optB88-vdW run on ordered Pb₂SnS₁.₅Se₁.₅ in Cm, #8 finished: formation energy from the elements = -0.63 eV per atom
DFT-PBEsol run on AsInPbCl6 in P312 finished: formation energy from the elements = -0.87 eV per atom
DFT-PBEsol run on W₂TiTaSi₄C₈ in Cm, #8 finished: formation energy from the elements = 0.08 eV per atom
vdW-DF-C09 run on BaSb₃ in P2₁/c, #14 finished: formation energy from the elements = -0.53 eV per atom